crystal & space group & case & theory & remark & result \\
\hline
cubic W (tungsten) & Im$\bar{3}$m & beryllium on a lattice site (BeW) & PBEsol on r²SCAN geometries & not checked against measurements & E$_{sol}$(Be) vs. bulk Be 1.06 eV \\
cubic ScAl & Pm$\bar{3}$m & beryllium replacing scandium (BeSc) & PBEsol on r²SCAN geometries & not checked against measurements; may not be converged with the cell's size & dissolution energy of Be with elemental bulk Be and Sc as reference states 1.68 eV \\
tetragonal MoSi$_{2}$ (molybdenum disilicide) & I4/mmm & niobium replacing molybdenum (NbMo) & optB86b-vdW on r²SCAN geometries & not checked against measurements; may not be converged with the cell's size & dissolution energy of Nb with elemental bulk Nb and Mo as reference states 0.10 eV \\
Ag & Fm-3m & La on Ag's site & optB86b-vdW on r²SCAN geometries & not checked against measurements & E$_{sol}$(La) vs. bulk La -0.17 eV \\
cubic Ni$_{3}$Si (trinickel silicide) & Pm$\bar{3}$m & chlorine trapped by the silicon vacancy, Cl coordinated by 12 Ni, vacancy formation energy included, Cl from HCl releasing H$_{2}$, removed Si referenced to elemental Si & r2SCAN meta-GGA & not checked against measurements & solution energy E$_{sol}$ excluding zero-point energy 5.52 eV; solution energy E$_{sol}$ including zero-point energy 5.49 eV \\
hexagonal Os (osmium) & P6$_{3}$/mmc & interstitial fluorine atom (F$_{i}$), lowest-energy site, F coordinated by 4 Os, relative to gas-phase F$_{2}$ & RPBE on rescaled r²SCAN geometries & not checked against measurements & solution energy E$_{sol}$ excluding zero-point energy 5.40 eV; ZPE-corrected solution energy (ZPE from r2SCAN) 5.48 eV \\
NiSi2 & Fm-3m & La on Si's site & RPBE on r²SCAN geometries & not checked against measurements & dissolution energy of La with elemental bulk La and Si as reference states 2.53 eV \\
cubic Mo$_{3}$Si (trimolybdenum silicide) & Pm$\bar{3}$n & zinc replacing silicon (ZnSi), element-rich limits at μ$_{i}$ = μ$_{i}$(pure element) or where a vacancy formation energy reaches zero, other compounds neglected & optB86b-vdW on r²SCAN geometries & not checked against measurements & heat of solution of bulk zinc at the Mo-rich limit -0.15 eV; heat of solution of bulk zinc at the Si-rich limit 1.07 eV \\
hexagonal VN (vanadium nitride) & P$\bar{6}$m2 & gallium replacing vanadium (Ga$_{V}$), element-rich limits at μ$_{i}$ = μ$_{i}$(pure element) or where a vacancy formation energy reaches zero, other compounds neglected & optB86b-vdW on r²SCAN geometries & not checked against measurements & heat of solution of bulk gallium at the V-rich limit 4.77 eV; heat of solution of bulk gallium at the N-rich limit 2.03 eV \\
tetragonal Ti$_{2}$N (dititanium nitride) & P4$_{2}$/mnm & rhodium replacing titanium (RhTi), element-rich limits at μ$_{i}$ = μ$_{i}$(pure element) or where a vacancy formation energy reaches zero, other compounds neglected & r2SCAN meta-GGA & not checked against measurements & heat of solution of bulk rhodium at the Ti-rich limit 2.11 eV; heat of solution of bulk rhodium at the N-rich limit -0.10 eV \\
hexagonal Ta$_{2}$AlC & P6$_{3}$/mmc & fluorine trapped by the carbon vacancy, F at C vacancy, 3 Ta and 3 Al neighbours, vacancy formation included, F$_{2}$ gas and elemental C references & r2SCAN meta-GGA & not checked against measurements; a site further from the vacancy may bind it more & solution energy E$_{sol}$ excluding zero-point energy 0.69 eV; solution energy E$_{sol}$ including zero-point energy 0.73 eV \\
MoN & Pnma & Au on Mo's site & PBEsol on r²SCAN geometries & not checked against measurements; the perfect host can distort, which makes this less sure & dissolution energy of Au with elemental bulk Au and Mo as reference states 4.88 eV \\
cubic CoSi$_{2}$ (cobalt disilicide) & Fm$\bar{3}$m & palladium replacing silicon (PdSi) & PBEsol on r²SCAN geometries & not checked against measurements & dissolution energy of Pd with elemental bulk Pd and Si as reference states 1.41 eV \\
non-crystalline GeSe$_{2}$ & - & one H2O molecule, deepest energy well in a single cell, centered 3.08 Å from the closest atom of the undisturbed matrix, with a closest contact of 2.54 Å between H and Se & rev-vdW-DF2 on r²SCAN+rVV10 geometries & not checked against measurements; a learned potential made the glass & incorporation energy relative to the isolated gas species (negative if bound) -0.50 eV \\
additional zirconium atom in the amorphous TaC matrix & - & inserted into the largest voids, then relaxed, average over sites & RPBE on r²SCAN geometries & not checked against measurements; a learned potential made the glass; an estimate, as the glass settled further at some sites; the glass settled further at some sites & E$_{sol}$ vs. bulk Zr -1.70 eV \\
TaN & P-62m & Cr on Ta's site, the lowest of the inequivalent sites & r2SCAN meta-GGA & not checked against measurements; may not be converged with the cell's size & dissolution energy of Cr with elemental bulk Cr and Ta as reference states 1.69 eV \\
cubic RuSi (ruthenium monosilicide) & Pm$\bar{3}$m & molybdenum replacing silicon (MoSi), element-rich limits at μ$_{i}$ = μ$_{i}$(pure element) or where a vacancy formation energy reaches zero, other compounds neglected & RPBE on r²SCAN geometries & not checked against measurements & heat of solution of bulk molybdenum at the Ru-rich limit 2.04 eV; heat of solution of bulk molybdenum at the Si-rich limit 2.51 eV \\
IrAl & Pm-3m & Ar trapped at a vacancy of Ir, Ar next to 8 Al and 6 Ir, including the vacancy's formation, Ar taken from Ar gas, removed Ir referred to the pure element & r2SCAN meta-GGA & not checked against measurements; the real crystal is probably full of vacancies, unlike this ideal one & solution energy E$_{sol}$ excluding zero-point energy 8.79 eV; solution energy E$_{sol}$ including zero-point energy 8.83 eV \\
hexagonal WC (tungsten carbide) & P$\bar{6}$m2 & platinum replacing carbon (PtC) & RPBE on r²SCAN geometries & not checked against measurements & heat of solution of platinum (references: bulk Pt, diamond-phase carbon) 7.93 eV \\
cubic OsAl & Pm$\bar{3}$m & indium replacing osmium (InOs) & r2SCAN meta-GGA & not checked against measurements & dissolution energy of In with elemental bulk In and Os as reference states 1.09 eV \\
additional rhodium atom in the amorphous Zr$_{2}$Al$_{2}$O$_{7}$ matrix & - & q = +1, E$_{F}$ = E$_{g}$/2 above the VBM, average of the lowest-energy sites of all cells & HSE06 on r²SCAN geometries & not checked against measurements; a learned potential made the glass & insertion energy relative to an isolated Rh atom -2.96 eV \\
an extra K atom in amorphous Y2Si2O7 & - & charge +1, Fermi level at mid-gap, mean over cells' lowest sites & PBEsol on r²SCAN geometries & not checked against measurements; a learned potential made the glass; the glass settled further in some cells & E$_{sol}$ vs. bulk K -1.90 eV; insertion energy relative to an isolated K atom -2.82 eV \\
cubic Nb (niobium) & Im$\bar{3}$m & interstitial iridium atom (Ir$_{i}$) & PBEsol on r²SCAN geometries & not checked against measurements & E$_{sol}$(Ir) vs. bulk Ir 2.29 eV \\
additional tantalum atom in the amorphous Cu$_{50}$Zr$_{50}$ matrix & - & inserted into the largest voids, then relaxed, average over sites & r2SCAN meta-GGA & not checked against measurements; a learned potential made the glass & E$_{sol}$ vs. bulk Ta 1.21 eV; solution energy at the easiest hop's saddle against bulk Ta 2.09 eV \\